Simulation summary

Calculations on the (10-11) surface of Y4Pd2Ag (R-3m) (12.6 Å film) with DFT-PBEsol yield a surface energy of 1.2 J/m2. With DFT-HSE06, we obtain for the (1 0 0) surface of CuMoTi₆ (I4/mmm, #139) (6.4 Å film) a work function of 4.1 eV. Calculations on the (1 0 0) surface of CuScSSe (C2/m, #12) (18.6 Å film) with DFT (LDA) (remark: doubtful: it includes the strain energy of another functional's geometry) yield a surface energy of 0.6 J/m2. With DFT-PBEsol, we obtain for CoY₂MgO₆ (R-3, #148) a bulk modulus of 155 GPa. Calculations on K at the Hf position (15-fold site) in Hf₅Si₃ (P6₃/mcm, #193) (1 in 20) with DFT-r2SCAN yield a substitution energy of 4.4 eV. Calculations on the (110) surface of HfTi4C5 (I4/mmm) (6.6 Å film) with DFT-HSE06 yield a calculated band gap of 0.0 eV. Calculations on Ni₆AuPd₅Co₂ (C2, #5) with DFT-r2SCAN yield a net moment of 0.7 μB/atom. With DFT-PBEsol, we obtain for Cu₄La₂As₂P (C222₁, #20) a density of states within about 0.4 eV of the Fermi level of 0.476 states/eV per atom and an energy of mixing from La2Cu4P3 and La2Cu4As3 in the I-4m2 structure of 15.77 meV/atom.